First-principles data

zinc blende GaAs (F$\bar{4}$3m), Sn$_{\mathrm{Ga}}$-As$_{\mathrm{Ga}}$, charge 0, spin 1/2, about Cs symmetry, nucleus: As with 4 Ga at 2.44 to 2.45 Å, 5.56 Å from the atom with the most spin; PBEsol on HSE06 geometries; ⁷⁵As nuclear quadrupole coupling constant: -11.0 MHz; Voronoi spin population of the atom: 0.013 electrons